amorphous mixed oxide of indium, gallium and zinc in the atomic proportions 4:1:1, mean spectrum of 8 random O atoms, defect-free, quenched sample 4, 1 eV broadening, energy scale calibrated to ZnO's measured peak by LAK with a full core hole on r²SCAN geometries (remark: not checked against measurements; a learned potential made the glass) → O K-edge XAS peak cross-section (1st of 2 peaks) 0.92 Mb, O K-edge XANES peak height (absolute cross section, 2nd of 2 peaks) 0.83 Mb
amorphous In-Ga-Zn oxide (In:Ga:Zn = 3:1:1), O atom (neighbours Ga at 1.81 Å (which has 4 O), In at 2.07 Å (5 O), In at 2.14 Å (6 O)), defect-free, quenched sample 2, 1 eV broadening, energy scale calibrated to ZnO's measured peak by LAK with a full core hole on r²SCAN geometries (remark: not checked against measurements; a learned potential made the glass) → O K-edge XAS peak cross-section (1st of 2 peaks) 1.06 Mb, O K-edge XANES peak height (absolute cross section, 2nd of 2 peaks) 0.78 Mb